At the r2SCAN+U level, orthorhombic copper(II) gallate (Imma) shows a formation energy of -1.8 eV/atom. In experiments on CuGa2O4 (Fd-3m), the formation enthalpy is -1228 kJ/mol (298 K). At the r2SCAN level, orthorhombic PtBaTe<sub>2</sub> (Cmcm) shows a formation energy of -1.1 eV/atom. At the r2SCAN level, monoclinic GaCu<sub>2</sub>Ba<sub>3</sub> (P2<sub>1</sub>/m) shows a formation energy of -0.1 eV/atom. At the r2SCAN level, monoclinic Fe<sub>2</sub>Zn<sub>3</sub>Ba<sub>4</sub>Si<sub>3</sub>O<sub>16</sub> (P2<sub>1</sub>) shows a formation energy of -2.6 eV/atom. At the r2SCAN+rVV10 level, Mo3CoP4 (P-6m2) shows a formation energy of -0.6 eV/atom. According to r2SCAN+rVV10, ScInSe3 (P2/c) has a formation energy of -1.3 eV/atom. According to r2SCAN+rVV10, monoclinic SbB<sub>3</sub>O<sub>6</sub> (C2) (NM calculation) has a formation energy of -2.3 eV/atom. At the r2SCAN level, hexagonal CdTi<sub>3</sub>B<sub>4</sub> (P-6m2) shows a formation energy of -0.8 eV/atom. At the r2SCAN level, monoclinic AlMnSc<sub>2</sub>B<sub>2</sub> (Cm) shows a formation energy of -0.5 eV/atom. At the r2SCAN+rVV10 level, monoclinic Bi<sub>2</sub>Ag<sub>4</sub>Mg (C2/m) shows a formation energy of 0.0 eV/atom. At the r2SCAN level, orthorhombic Co<sub>2</sub>CrVSi<sub>2</sub> (Pmc2<sub>1</sub>) shows a formation energy of -0.4 eV/atom. At the r2SCAN level, monoclinic K<sub>4</sub>BN<sub>2</sub>Cl (C2/m) shows a formation energy of -0.9 eV/atom.